First-principles data

Al2Co2IrMn2Rh (P-4m2), Ru-for-Ir substitution (Ru_{Ir}), substitution level 1/4 by r2SCAN+rVV10 => average DOS within approximately ±0.4 eV of the Fermi level 0.717 states/eV per atom, electron spin polarization in an energy window around EF 30.79 %, total spin magnetic moment of the cell 32.8 Bohr magnetons, largest on-site spin moment 3.255 Bohr magnetons
Se6TaTe2W3 (P-6m2), neutral vacant W site (Va_{W}) (next to 6 Se), 36 atoms per supercell by rVV10 => average DOS within approximately ±0.4 eV of the Fermi level 0.576 states/eV per atom
Ti4MnCu (P4/mmm), neutral Ti-on-Cu antisite, 24-atom cell by r2SCAN (remark: doubtful: the cells may be in different spin or electronic states, so their differences needn't come from the stated change) => average DOS within approximately ±0.4 eV of the Fermi level 1.154 states/eV per atom, total spin magnetic moment of the cell 0.176 Bohr magnetons
CuSc6Te2 (P-62m) by PBEsol => average DOS within approximately ±0.4 eV of the Fermi level 1.116 states/eV per atom, G_VRH 47.33 GPa, modulus of elasticity (Hill average) 118.3 GPa, C11 140.5 GPa, C12 58.61 GPa, C13 48.74 GPa
AsGa2In2N3 (R3m) by mTASK => average DOS within approximately ±0.4 eV of the Fermi level 0.053 states/eV per atom
NbRh (P4/mmm), Sb-for-Rh substitution (Sb_{Rh}), substitution level 1/16 by PBEsol => average DOS within approximately ±0.4 eV of the Fermi level 0.791 states/eV per atom
NaCl-type hafnium monocarbide, Pd-for-Hf substitution (Pd_{Hf}), 12.5% Pd doping by r2SCAN => average DOS within approximately ±0.4 eV of the Fermi level 0.135 states/eV per atom
Mn5Ni (P-62m) by HSE12s => average DOS within approximately ±0.4 eV of the Fermi level 0.855 states/eV per atom
Au3Zn13 (Amm2) by PBEsol => average DOS within approximately ±0.4 eV of the Fermi level 0.307 states/eV per atom
Co5NiS8 (F-43m) by PBEsol => average DOS within approximately ±0.4 eV of the Fermi level 0.596 states/eV per atom
MgIn7 (Fm-3m), Al substituting for Mg, 1 in 4 by PBEsol (remark: doubtful) => average DOS within approximately ±0.4 eV of the Fermi level 0.525 states/eV per atom
Ca2Ir4NiP3 (P-4m2), Cu-for-Ir substitution (Cu_{Ir}) (site 3 of 3), substitution level 1/12 by HISS => average DOS within approximately ±0.4 eV of the Fermi level 0.321 states/eV per atom
ScUCo3Ge (P63mc) by r2SCAN => average DOS within approximately ±0.4 eV of the Fermi level 0.951 states/eV per atom, alloy formation enthalpy from the P63/mmc parent compounds U2Co3Ge and Sc2Co3Ge 75.02 meV/atom
CaHfIr (P4/nmm), Nb-for-Hf substitution (Nb_{Hf}), substitution level 1/8 by LDA => average DOS within approximately ±0.4 eV of the Fermi level 0.876 states/eV per atom
Bi3C2PbSc8 (Amm2) by PBEsol (remark: doubtful: it relaxed to a cell whose proportions differ from the given one's by over 8%) => average DOS within approximately ±0.4 eV of the Fermi level 0.673 states/eV per atom, alloy formation enthalpy from the I4/mmm parent compounds Sc4CPb2 and Sc4CBi2 -4.569 meV/atom
CoPt3Sc2Si4 (P-4m2) by PBEsol => average DOS within approximately ±0.4 eV of the Fermi level 0.494 states/eV per atom
Ag4BiSn (F-43m), In-for-Bi substitution (In_{Bi}), substitution level 1/4 by r2SCAN+SOC => average DOS within approximately ±0.4 eV of the Fermi level 0.327 states/eV per atom
Cu2Ga3Sc3 (Cmcm) by r2SCAN => average DOS within approximately ±0.4 eV of the Fermi level 0.561 states/eV per atom
AsB4In4P2Sb5 (Fmm2) by r2SCAN => average DOS within approximately ±0.4 eV of the Fermi level 0.084 states/eV per atom, alloy formation enthalpy from the P-4m2 parent compounds In2B2PSb3 and In2B2PAs3 0.114 meV/atom
Ba2Zn4Ga3Ge (C222) by r2SCAN+rVV10+SOC => average DOS within approximately ±0.4 eV of the Fermi level 0.427 states/eV per atom
Co2GeMn (P4/mmm), neutral vacant Mn site (Va_{Mn}), 32 atoms per supercell by r2SCAN => average DOS within approximately ±0.4 eV of the Fermi level 0.646 states/eV per atom, electron spin polarization in an energy window around EF -2.46 %, total spin magnetic moment of the cell 37.89 Bohr magnetons, largest on-site spin moment 3.343 Bohr magnetons
gamma-TiAl (P4/mmm), Ba substituting for Ti, 1 in 16 by optB88-vdW => average DOS within approximately ±0.4 eV of the Fermi level 0.890 states/eV per atom
CaZnIn5 (P4/mmm) by vdW-DF3-opt2 => average DOS within approximately ±0.4 eV of the Fermi level 0.431 states/eV per atom
PtZn7 (Fm-3m), neutral Zn on the Pt site (Zn_{Pt}), 32 atoms per supercell by r2SCAN+rVV10 => average DOS within approximately ±0.4 eV of the Fermi level 0.282 states/eV per atom